DFT results

| crystal | case | functional | remark | energy of the solute at its most stable segregation site minus that at an interstitial site in bulk MoSi2 [eV] |
|---|---|---|---|---|
| interstitial oxygen at the coincidence boundary between the (110) face of tetragonal MoSi2 and the N-terminated TiN(111) surface | areal solute density 1/0.71 nm⁻², commensurate 4:9 surface cells, θ = 0.1°, ε(TiN) = 0.9%, 0.6% | GGA-PBEsol | not checked against measurements; an idealized interface, with no sites tried inside the TiN | -3.44 |
| H incorporated interstitially at the interface of a commensurate heterostructure of tetragonal MoSi2(110) and N-terminated WC-type TaN(0001) | areal solute density 1/0.71 nm⁻², commensurate 4:9 surface cells, θ = 0.1°, ε(TaN) = 2.8%, 2.5% | GGA-PBEsol | not checked against measurements; an idealized interface, with no sites tried inside the TaN | -1.72 |
| interstitial B at the coincidence interface of tetragonal MoSi2(110) with β-Si3N4(0001) | areal solute density 1/0.53 nm⁻², commensurate 3:1 surface cells, θ = 29.9°, ε(Si3N4) = 3.1%, 2.8% | r²SCAN | not checked against measurements; an idealized interface, with no sites tried inside the Si3N4 | -3.33 |
| interstitial N at the (211) twin boundary in C11b MoSi2 | one solute atom per 0.85 nm² | RPBE | not checked against measurements | -1.91 |